Q: What does optB88-vdW on rev-vdW-DF2 geometries give for an ordered monolayer of the carboxylic acid C12H24O2 (R-COOH → RCOO* + H*, R = undecyl, H* on a surface anion) on uncovered (110) surface of TiO₂ with the rutile structure (packing density 5.23 molecules/nm², 2 per supercell) (remark: not checked against measurements; sensitive to the slab's thickness; not every molecule is bonded to the surface; protons moved, so the layer isn't quite the equation's product)?
A: The reaction energy per molecule (from the uncoated surface and the gas, negative if favourable) is -2.67 eV.

Q: What does DD-r²SCAN give for the Sc–F complex (Sc_Ga–Fᵢ) in α-gallium mononitride (M_tot = 1 μ_B at q = 0, M_tot = 0 μ_B at q = -1) (remark: one charge is never the lowest (negative U); such values missed their lab check)?
A: The vertical emission energy if radiative (electron capture at charge 0) is 0.89 eV and the vertical photoionization energy (hole release from charge 0) is 2.81 eV.

Q: What does RPBE//rev-vdW-DF2 give for the reaction TiCpCl3* → TiCl3* + (Cp)* on Al-terminated Al3Ti(110) precovered with 2.9 CH3CH(CH2)CH3 per nm² (supercell area of 1.4 nm²) (remark: the program warned about an electronic state; the barrier may be too high, as the path starts above the reactants' lowest state; the layer rearranges into a higher form than its reference, and a lower one may exist; the search may have missed a lower arrangement of the layer; the reactant is unbound in this method, so this means little)?
A: The activation barrier from the adsorbed reactant is 2.49 eV.

Q: What does PBEsol on HSE06 geometries give for the N–Y complex (N_O–Y_Hf) in zircon-type hafnium(IV) silicate (charge 0, spin 1, about Cs symmetry, nucleus: N with 1 Si at 1.77 Å, 1 Hf at 2.23 Å and 1 Y at 2.68 Å, part of the defect and with the most spin)?
A: The isotropic ¹⁴N hyperfine coupling a is 16.1 MHz, the axial ¹⁴N hyperfine coupling b (A∥ = a + 2b) is -18.3 MHz, the quadrupole coupling eQVzz/h of ¹⁴N is -4.57 MHz and the net spin on the atom (in its Voronoi cell) is 1.507 electrons.

Task: estimate the harmonic transition-state theory on RPBE//rev-vdW-DF2 result for CH₃CH₂I* → CH₂CH₂I* + H* on Cp-precovered Ir(111) (1.9 Cp/nm²) (supercell area of 1.61 nm²) (remark: the layer has a lower arrangement that the search missed; further bonds break past the saddle; the reactant is unbound in this method, so this means little).
Answer: log10 of the forward rate constant in s⁻¹ (200 °C) 9.2, log10 of the forward rate constant in s⁻¹ (300 °C) 9.8 and log10 of the forward rate constant in s⁻¹ (400 °C) 10.3

Q: What does DFT-HSE06 give for the C–Si complex (C_Ge–Si_Ge) in alpha-germanium (at the measured lattice, charge 0, C3v symmetry, local vibrational mode: the 3rd highest of 4, 2-fold degenerate)?
A: The harmonic wavenumber (64-site cell, one k-point) is 365 cm-1.

Q: What does LAK on r²SCAN geometries give for an O atom (of a hydroxyl; neighbours Zn at 1.96 Å (which has 4 O), Zn at 2.00 Å (5 O), In at 2.20 Å (6 O); H at 0.993 Å; 0.99 Å from the defect) at two interstitial H from a split H2 (charge 0; as one H on metal and a hydroxyl; the metals nearest to either H are Zn at 1.6 Å, Zn at 2.4 Å, Zn at 2.4 Å, Zn at 2.5 Å and In at 2.6 Å) in In-Zn-O in the amorphous phase (In:Zn at. ratio 1:2) (remark: such values missed their lab check; a learned potential made the glass)?
A: The quadrupole coupling C_Q of ¹⁷O is -4.77 MHz and the field-gradient asymmetry η is 0.55.

Q: What does PBEsol on r²SCAN+rVV10 geometries give for a short-circuited Au(111)/wurtzite Ga₀.₆₇Sc₀.₃₃N(0001)/Au(111) capacitor (8 cation layers thick, ordered alloy with minority cations in zigzag chains, fcc Au strained to match the film, abrupt interfaces, single domain) (remark: the same calculation in HSE06 missed its lab check)?
A: The electron barrier (interface that the polarization points away from) is 2.02 eV, the electron barrier (interface that the polarization points toward) is 1.53 eV, the hole barrier (interface that the polarization points away from) is 0.99 eV and the hole barrier (interface that the polarization points toward) is 1.49 eV.

Task: estimate the r²SCAN molecular dynamics result for one impact of a neutral 25 eV Ar atom on hydroxylated m-HfO₂(1̄11) (2.3 terminal + 2.3 bridging OH nm⁻²) after 4.6 nm⁻² OH → Cl exchanges (perpendicular impact on a slab at 0 K, lateral offsets of 0.71 Å from Cl lying 1.5 Å above the uppermost host atom and 0.86 Å from Hf lying 0.8 Å below it, depth positive below that atom) (remark: one trajectory, not a mean).
Answer: gain in potential energy (at 219.7 fs) 11.43 eV

Task: estimate the PBEsol on rescaled r²SCAN geometries result for an unsupported 1.13-nm-thick nanosheet with (101̄0) faces, made of VSi₂ (vanadium disilicide) in P6₂22, hexagonal (17 atomic layers, symmetric Si termination, as-cut d_12 = 0.64 Å to the subsurface Si layer, T = 300 K, I ∥ [12̄10]) (remark: not checked against measurements; functionals differ widely on its moments).
Answer: ballistic conductance per width 4.91 G₀/nm, ballistic conductance per cross-sectional area 0.336 ×10¹⁵ S/m², ratio to the bulk's ballistic conductance per area 0.781 and ratio to the bulk's conductivity (at the same constant relaxation time) 0.557

Task: estimate the r²SCAN with semicore states result for an O atom (bonded to 3 Ga at 1.84 to 1.95 Å) in amorphous phase of In-Ga-Zn-O with 2:3:1 cation stoichiometry (defect-free, melt-quenched sample 5) (remark: such values missed their lab check; a learned potential made the glass).
Answer: quadrupole coupling C_Q of ¹⁷O 4.71 MHz

Q: What does RPBE on rescaled r²SCAN geometries give for the bound N–vacancy pair, with the vacancy on the W site, in WC (tungsten monocarbide) in P6̄m2, hexagonal (N at W vacancy, 5 W and 1 C neighbours, host C displaced off lattice sites, vacancy formation included, N from NH₃ releasing H₂, elemental W reference) (remark: not checked against measurements)?
A: The solution energy (without zero-point energy) is 6.85 eV and the solution energy (with zero-point energy from r2SCAN) is 6.45 eV.

Task: estimate the harmonic transition-state theory on r²SCAN+rVV10//rev-vdW-DF2 result for the reaction Co(tmeda)Cl2* → Co(CH3N(CH3)CH2CHN(CH3)CH3)Cl2* + H* on Co(0001) (tmeda: tetramethylethylenediamine) (remark: the same calculation in rev-vdW-DF2 missed its lab check on barriers; its magnetic state may differ from rev-vdW-DF2's; the barrier may be far too high, as the path may not begin at the reactant's lowest pose; it probably has a faster way to split; further bonds break past the saddle).
Answer: log10 of the backward rate constant in s⁻¹ (300 °C, per site at unit coverages) -7.9 and log10 of the reaction probability per collision from the gas (300 °C) -6.4

Q: What does r²SCAN on HSE06 geometries give for the C–Y complex (C_O–Y_Al) in sapphire (aluminum(III) oxide) (charge -1, spin 1/2, about C1 symmetry, nucleus: Al with 5 O at 1.88 to 2.07 Å and 1 C at 1.89 Å, 1.89 Å from the atom with the most spin)?
A: The quadrupole coupling eQVzz/h of ²⁷Al is -16.4 MHz and the net spin on the atom (in its Voronoi cell) is 0.006 electrons.

Q: What does HSE06+D3(BJ) give for interstitial H near the interface of amorphous HfO2 on monolayer WSe2 (0.3 Å into the monolayer WSe2 from interface 1, bonded to 1 O at charge +1, bonded to 1 Hf at charge -1) (remark: one site in one model; one charge is only metastable; this method missed its lab check)?
A: The vertical level above valence band of monolayer WSe2 (charge 0 to -1) is 0.33 eV, the relaxation energy after the vertical transition (charge 0 to -1) is 0.34 eV and the mass-weighted displacement ΔQ between the charge states (0/-1) is 2.0 amu^½ Å.

Task: estimate the HSE06 (partly with r²SCAN force constants) + T-matrix and Boltzmann transport result for a P substitutional on Se (P_Se) in zinc-blende ZnSe in F4̄3m, cubic (q = -1, n_def = 1 × 10²⁰ cm⁻³, no scattering by free carriers) (remark: the same calculation in r2SCAN missed its lab check on dopants that give free carriers).
Answer: mean phonon-defect scattering rate from the mass change alone (0.5 THz) 0.0096 ns⁻¹, mean phonon-defect scattering rate from the mass change alone (1 THz) 0.17 ns⁻¹, mean phonon-defect scattering rate from the mass change alone (1.5 THz) 1.1 ns⁻¹, mean phonon-defect scattering rate from the mass change alone (2 THz) 5.1 ns⁻¹ and mean phonon-defect scattering rate from the mass change alone (3 THz) 13 ns⁻¹